DFT (r2SCAN) run on Cu2Ti2O5 in C2/m finished: density = 5.05 g/cm3, E_compound − E_competing phases = 243 meV/atom, cohesive energy = 5.63 eV atom⁻¹, D(E_F) = 0.49 per eV per atom
DFT (r2SCAN) run on Cu2InGaS4 in I-42m finished: density = 4.60 g/cm3, E_compound − E_competing phases = 3 meV/atom, cohesive energy = 3.78 eV atom⁻¹
DFT (r2SCAN) run on YMn2IrPd2 in Pmmm finished: density = 10.34 g/cm3, E_compound − E_competing phases = 82 meV/atom, cohesive energy = 4.92 eV atom⁻¹, D(E_F) = 0.44 per eV per atom
DFT (r2SCAN) run on Nd2PdPb in Pm (remark: 4f levels left out) finished: calculated E_gap = 0.0 eV